First-principles data

TiW2In (space group P4/nmm, No. 129) | DFT-r2SCAN | net magnetization: 0.00 Bohr magnetons per atom
LaTa2VO9 (space group Pna2_1, No. 33) | DFT-r2SCAN | net magnetization: 0.00 Bohr magnetons per atom